Q: What does PET-OMat-S+D3(BJ) (machine-learned potential) give for monoclinic InGaO3 [C2/m] (+3% biaxial strain in the (001) plane)?
A: The ΔE vs. the undeformed cell is 18.26 meV atom⁻¹ and the mean in-plane normal stress in the tension-positive convention is 7.478 GPa.

Task: estimate the PET-OMat-S (machine-learned potential) result for ordered Ge<sub>0.5</sub>Si<sub>0.5</sub>O<sub>2</sub> [C2, No. 5] (ε<sub>biax</sub> = -0.75% in the (001) plane).
Answer: ΔE vs. the undeformed cell 0.347 meV atom⁻¹ and mean in-plane normal stress in the tension-positive convention -0.475 GPa

Q: What does DFT (LDA) give for ScGe2InTe5 [P3m1] (+1% biaxial strain in the (0001) plane) (remark: doubtful: it includes the strain energy of another functional's geometry)?
A: The ΔE vs. the undeformed cell is 11.75 meV atom⁻¹.

Q: What does DFT-PBEsol give for GeSiN2O [P21] (+1.5% biaxial strain in the (010) plane)?
A: The ΔE vs. the undeformed cell is 4.039 meV atom⁻¹ and the mean in-plane normal stress in the tension-positive convention is 3.728 GPa.

Task: estimate the MACE-MPA-0 (machine-learned potential) result for NaLiBa6N2 [P-6m2] (+3% biaxial strain in the (0001) plane).
Answer: ΔE vs. the undeformed cell 5.191 meV atom⁻¹ and mean in-plane normal stress in the tension-positive convention 0.608 GPa

Q: What does PBEsol+D3(BJ) give for CdHgSeTe [Pmm2, No. 25] (ε<sub>biax</sub> = -3% in the (010) plane)?
A: The ΔE vs. the undeformed cell is 11.41 meV atom⁻¹ and the mean in-plane normal stress in the tension-positive convention is -1.982 GPa.

Task: estimate the PET-OMAD-S (machine-learned potential) result for a nanosheet of MoSe<sub>2</sub> (biaxial in-plane strain ε = +3%).
Answer: ΔE vs. the undeformed cell 22.96 meV atom⁻¹ and average in-plane stress σ<sub>2D</sub> (+ tensile, − compressive) 3.780 N/m

Task: estimate the DFT (LDA) result for graphite (C) [P63/mmc] (-1% biaxial strain in the (0001) plane).
Answer: ΔE vs. the undeformed cell 7.180 meV atom⁻¹ and mean in-plane normal stress in the tension-positive convention -13.61 GPa